DFT results

r2SCAN+rVV10 gives α-MoO3(010) (initially bare) after replacement of 1.5 O/nm² with 2 Cl per O (in-plane supercell area: 1.29 nm2) (remark: a rebuilt layer, which a real surface needn't reach; the slab may be too thin) a change in the vacuum level from the unmodified surface, with potentials aligned deep in the slab of -0.43 eV. r2SCAN with half a core hole gives an O atom (of a hydroxyl; neighbours Ga at 1.93 Å (which has 4 O), In at 2.33 Å (6 O), In at 2.60 Å (6 O); H at 0.973 Å; 0.97 Å from the defect) at interstitial H (charge +1; as a hydroxyl; nearest metals Ga at 2.4 Å, Zn at 2.7 Å, In at 2.7 Å, Ga at 2.8 Å and In at 3.2 Å) in non-crystalline In–Ga–Zn oxide with [In]:[Ga]:[Zn] = 3:2:1 (remark: such values missed their lab check; a learned potential made the glass) a chemical shift of the O K absorption edge onset vs. the same atom with the defect absent of 2.22 eV and an O K-edge absorption centroid shift relative to the same atom without the defect of 1.22 eV. r2SCAN molecular dynamics predicts that one impact of a neutral 25 eV Ar atom on Mo(110)(2×1)-O at half-monolayer coverage, threefold-hollow sites (incident along the normal, on a line that passes 0.97 Å from Mo 0.1 Å below the top and 1.70 Å from Mo at the top, slab at 0 K, depths below the host's highest atom, negative above it) (remark: one trajectory, not a mean) has an Ek(slab) after 1.2 fs of 0.00 eV, an Ek(slab) after 7.1 fs of 0.00 eV, an Ek(slab) after 13 fs of 0.00 eV, an Ek(slab) after 19 fs of 0.01 eV, an Ek(slab) after 25.4 fs of 0.30 eV and an Ek(slab) after 30.2 fs of 2.86 eV. r2SCAN gives an O atom (bonded to 1 In and 3 Ga; to 1 In and 2 Ga without the defect; 3.33 Å from the defect) at an O vacancy (charge +2; the missing O was bonded to 3 Ga; nearest metals Ga at 1.9 Å, Ga at 2.2 Å, Ga at 2.6 Å, In at 2.8 Å and Ga at 3.1 Å) in amorphous In-Ga mixed oxide with a molar In-to-Ga ratio of 1:2 (remark: not checked against measurements; a learned potential made the glass; includes a lasting rearrangement of the glass; without the cell's charged background, about 0.2 eV higher per unit of positive charge; with the core hole its sign may differ) an O 1s XPS binding energy shift (initial-state approximation) referenced to the mean of all O sites in the defect-free film of 0.01 eV and an O 1s binding energy shift in the initial-state approximation, relative to the same atom without the defect of 0.18 eV.